DFT results

Within r2SCAN+rVV10, the Ga-terminated Ti₂GaC(0001)–Re(0001) interface is found to have an interface separation energy of 4.03 J/m², an effective work of adhesion min(W_sep, 2γ_metal) of 4.03 J/m², a Young contact angle θY of 75 deg and an equilibrium interfacial distance d0 of 2.18 Å. Within r2SCAN+rVV10, P63/mcm Mn5Ge3(10-10) on F-43m BeSe(110) is found to have a minimum atom–atom distance between film and substrate of 2.26 Å and an interface dipole Δ of 0.23 eV. a GeSb₂Te₄(0001) (R3̄m)/MoS₂(0001) (R3m) heterostructure was studied in r2SCAN+rVV10 with HSE06 band edges, where its valence band offset Ev(GeSb₂Te₄) − Ev(MoS₂) equals 0.97 eV. Cu(001) on Y2O3(110) (bixbyite structure) was studied in r2SCAN+rVV10 (remark: this method failed a lab check: a work of adhesion's change between two substrates), where its interface separation energy equals 1.23 J/m², its effective work of adhesion min(W_sep, 2γ_metal) equals 1.23 J/m² and its Young contact angle θY equals 113 deg. YB2 on 4H-SiC(0001) was studied in DFT-r2SCAN, where its interface energy per unit area equals 1.65 J/m². Within r2SCAN+rVV10 with HSE06 band edges, a SnO(001) (P4/nmm)/BiOF(001) (P4/nmm) heterostructure is found to have a valence band offset Ev(SnO) − Ev(BiOF) of 2.83 eV. NbO(100) (Pm3̄m) deposited on MgF₂(100) (P4₂/mnm) was studied in r2SCAN+rVV10 with HSE06 band edges (remark: this method failed a lab check: a barrier's change between two metals on one substrate), where its ΦBn equals 1.74 eV and its ΦBp equals 7.89 eV. NbB(010) (Cmcm) with a ZrTe₃(001) (P2₁/m) overlayer was studied in r2SCAN+rVV10, where its work of separation per unit area equals 2.65 J/m², its minimum atom–atom distance between film and substrate equals 2.72 Å and its ΔΦ (ZrTe₃ relative to NbB) equals 0.93 eV. ZrS₃/GeH bilayer was studied in r2SCAN+rVV10 with HSE06 band edges (remark: unreliable, as it has next to no gap; this method failed a lab check: barrier for holes), where its valence band offset Ev(GeH) − Ev(ZrS₃) equals 1.479 eV. Within DFT-r2SCAN, the Ge/amorphous Ga₀.₇Zr₀.₃O₁.₆₅ interface (remark: a learned potential made the glass; this method failed its lab check) is found to have a density of the insulating layer of 5.036 g/cm^3 and an electronic contribution to the insulator's dielectric constant of 3.700. Au on AlGaN2(0001) was studied in r2SCAN with HSE06 band edges (remark: this method failed its lab check), where its ΦBn equals 1.55 eV and its ΦBp equals 2.63 eV. Within r2SCAN+rVV10 with dielectric-dependent hybrid r2SCAN band edges, a ZnSnSb₂(110) (I4̄2d)/InGaSb₂(112) (P4̄m2) [zincblende (110)] heterostructure, lattice match 2 (remark: not checked against measurements) is found to have a valence band offset Ev(ZnSnSb₂) − Ev(InGaSb₂) of -0.04 eV and a conduction band offset Ec(ZnSnSb₂) − Ec(InGaSb₂) of 0.23 eV. the ScPO₄(100)–Y(0001) interface was studied in r2SCAN+rVV10, where its equilibrium interfacial distance d0 equals 1.67 Å. an AlGaN (Al content 75%)/AlGaN (Al content 87.5%) heterostructure on a (0001) GaN substrate was studied in HSE06 + SOC, where its conduction band offset Ec(Al₀.₈₇₅Ga₀.₁₂₅N) − Ec(Al₀.₇₅Ga₀.₂₅N) equals 0.207 eV, its computed band gap Eg of Al₀.₇₅Ga₀.₂₅N equals 4.544 eV and its computed band gap Eg of Al₀.₈₇₅Ga₀.₁₂₅N equals 4.799 eV. Pm-3n V3Sb(110) on F-43m AlSb(110) was studied in r2SCAN+rVV10, where its minimum atom–atom distance between film and substrate equals 2.46 Å and its interface dipole Δ equals -0.50 eV. Within DFT-r2SCAN, the largely disordered Ir₃Sr–amorphous Al₂O₃ interface (remark: a learned potential made the glass) is found to have a work function of the metal surface exposed by separating the interface of 2.572 eV and an unrelaxed interfacial separation energy per unit area of 3.173 J/m². Within a dielectric-dependent hybrid + SOC, a K₀.₅Ag₀.₅Nb₀.₇₅Sb₀.₂₅O₃/KNb₀.₂₅Sb₀.₇₅O₃ heterostructure on a (001) KTaO₃ substrate is found to have a valence band offset Ev(K₀.₅Ag₀.₅Nb₀.₇₅Sb₀.₂₅O₃) − Ev(KNb₀.₂₅Sb₀.₇₅O₃) of 0.451 eV, a computed band gap Eg of K₀.₅Ag₀.₅Nb₀.₇₅Sb₀.₂₅O₃ of 2.959 eV and a computed band gap Eg of KNb₀.₂₅Sb₀.₇₅O₃ of 3.078 eV. Within r2SCAN+rVV10, Ac(110) (Fm3̄m) with a TiH₂(101) (I4/mmm) overlayer is found to have a work of separation per unit area of 1.40 J/m², a minimum atom–atom distance between film and substrate of 2.49 Å and a ΔΦ (TiH₂ relative to Ac) of 1.39 eV. Within r2SCAN+rVV10, MgSc₂S₄(100) (Fd3̄m) with a SnO(001) (P4/nmm) overlayer is found to have a work of separation per unit area of 0.19 J/m², a minimum atom–atom distance between film and substrate of 2.95 Å and an interface dipole Δ of -1.06 eV. Within r2SCAN+rVV10, CaPtF₆(011̄2) (R3̄) with a CuSe₂(010) (Pnnm) overlayer is found to have a minimum atom–atom distance between film and substrate of 2.20 Å and an interface dipole Δ of 0.28 eV. Within r2SCAN with HSE06 band edges, the crystalline Nb₃ZrC₄–amorphous Al₂O₃ interface, with 2 interfacial O atoms per nm² (remark: a learned potential made the glass; doubtful) is found to have a ΦBp of 3.097 eV. Within DFT-r2SCAN, Sb_As or Sb_P at the In₀.₅Ga₀.₅P/GaAs(001) interface (sheet concentration of 1.56×10¹⁴ atoms/cm²) is found to have a substitutional impurity energy on the arsenic site in the bulk region of GaAs, referenced to the principal interface site of 0.00 eV, an energy for As-site substitution in the seventh GaAs atomic plane with respect to the main interfacial site of 0.00 eV, a relative energy ΔE at the substitutional As site in the third atomic layer of GaAs (main interface site taken as zero) of 0.00 eV, a total energy with the impurity replacing As in the first atomic layer of GaAs minus that with it at the main interface site of 0.06 eV, a site energy when replacing phosphorus in the second atomic layer of In₀.₅Ga₀.₅P, with the main interface site taken as zero of 0.12 eV and a substitutional impurity energy on the phosphorus site in the bulk region of In₀.₅Ga₀.₅P, referenced to the principal interface site of 0.14 eV. Within r2SCAN+rVV10, the GaN(101̄0)–Sn(100) interface is found to have an equilibrium interfacial distance d0 of 2.30 Å. Within r2SCAN+rVV10, ZnWO₄(010) (P2/c) with a Re(0001) (P6₃/mmc) overlayer is found to have a minimum atom–atom distance between film and substrate of 2.13 Å and an interface dipole Δ of 0.71 eV. Within r2SCAN+rVV10 with HSE06 band edges, an Ag₃PS₄(100) (Pmn2₁)/SnSe(010) (Cmcm) heterostructure is found to have a valence band offset Ev(Ag₃PS₄) − Ev(SnSe) of -0.93 eV and a conduction band offset Ec(Ag₃PS₄) − Ec(SnSe) of 0.87 eV. Within DFT-r2SCAN, the NiSi₂/Si(111) interface, with segregated Be is found to have an interface energy per unit area of 0.31 J/m². Within HSE06 + SOC, In0.6875Ga0.3125As0.625P0.375/InP on InP(001) is found to have a conduction band offset Ec(InP) − Ec(In₀.₆₈₇₅Ga₀.₃₁₂₅As₀.₆₂₅P₀.₃₇₅) of 0.238 eV, a valence band offset Ev(In₀.₆₈₇₅Ga₀.₃₁₂₅As₀.₆₂₅P₀.₃₇₅) − Ev(InP) of 0.309 eV, a computed band gap Eg of In₀.₆₈₇₅Ga₀.₃₁₂₅As₀.₆₂₅P₀.₃₇₅ of 0.836 eV and a computed band gap Eg of InP of 1.384 eV. an InGaAs₂(112) (P4̄m2) [zincblende (110)]/ZnSnP₂(110) (I4̄2d) heterostructure, lattice match 3 was studied in r2SCAN+rVV10 with dielectric-dependent hybrid r2SCAN band edges (remark: not checked against measurements), where its valence band offset Ev(InGaAs₂) − Ev(ZnSnP₂) equals 0.43 eV and its conduction band offset Ec(InGaAs₂) − Ec(ZnSnP₂) equals -0.76 eV. Fm-3m Pb(110) on Ia-3 Y2O3(110) was studied in r2SCAN+rVV10 with HSE06 band edges (remark: this method failed a lab check: a barrier's change between two metals on one substrate), where its ΦBn equals 1.85 eV and its ΦBp equals 3.83 eV. Within DFT-r2SCAN, N in place of Ge or Si at the interface of C49-TiSi2(010) on Si0.5Ge0.5(001) (0.81×10¹⁴ per cm²) (remark: another sort of site lies lower; an idealized interface; this method failed its lab check) is found to have an energy of segregation to the interface from within Si₀.₅Ge₀.₅ of -2.48 eV, an E_interface − E_bulk(C49-TiSi₂) of the dopant of -2.23 eV and a change in n-type Schottky barrier height (doped − undoped) of 0.02 eV. LaScO₃(100) (Pnma) with a CdTe(110) (F4̄3m) overlayer was studied in r2SCAN+rVV10, where its work of separation per unit area equals 0.48 J/m², its minimum atom–atom distance between film and substrate equals 2.20 Å and its interface dipole Δ equals 0.95 eV. a PbZr₀.₅Sn₀.₅O₃/BaSnO₃ heterostructure on a (001) PbZr₀.₅Sn₀.₅O₃ substrate was studied in a dielectric-dependent hybrid + SOC, where its valence band offset Ev(PbZr₀.₅Sn₀.₅O₃) − Ev(BaSnO₃) equals 1.180 eV, its computed band gap Eg of PbZr₀.₅Sn₀.₅O₃ equals 3.577 eV and its computed band gap Eg of BaSnO₃ equals 3.178 eV.